Calculated properties

Q: What does r2SCAN meta-GGA give for tetragonal ordered In<sub>0.8</sub>Al<sub>0.2</sub>P<sub>0.8</sub>As<sub>0.2</sub> (I-4m2, no. 119) (under 1 GPa pressure)?
A: The calculated minimum direct energy gap is 1.257 eV.

Q: What does DFT (PBEsol) give for MnCo (Pmma) (at 8 GPa) (remark: without LO-TO splitting)?
A: The ω<sub>max</sub>(Γ) is 342 cm-1.